## ordered Zn0.25Cd0.75S0.75Se0.25 in #8
GLLB-SC results
m_h* (harmonic average over directions): 0.415 m_e

## boron nitride (BN) in #42, two-dimensional structure, 1-layer
DFT-r2SCAN results
m_h* (harmonic average over directions): 0.658 m_e